We ran HSE06 hybrid DFT on a substitutional niobium impurity at the titanium site (Nb_Ti) in monoclinic TiAs2O7 [C2/c, #15] and found that its charge-state transition level (+/0) referenced to the VBM is 3.92 eV, its donor ionization energy (+/0) is 0.66 eV, its acceptor ionization energy (0/-) is 4.06 eV and its charge-state transition level (0/-) under the CBM is 0.52 eV.
When orthorhombic Ti3Sn7O20 [Cmmm, #65] is calculated with r2SCAN with HSE06 band edges (remark: only lower bounds), the p-type pinning level above the valence band edge is 0.95 eV and the n-type pinning energy below the conduction band minimum is -0.34 eV.
We ran r2SCAN with HSE06 band edges on interstitial hydrogen (H_i) in monoclinic CdPtGeO5 [C2/c, #15] (host decomposition products as atomic reservoirs) and found that its energy of defect formation with the Fermi level at the gap centre is 1.11 eV.
We ran HSE06 hybrid DFT on the monoclinic BiTe2 (001) surface [C2/m, #12] (outermost layer Te, subsurface Bi, from the bulk band edges) and found that its ionization potential (IP) is 4.77 eV.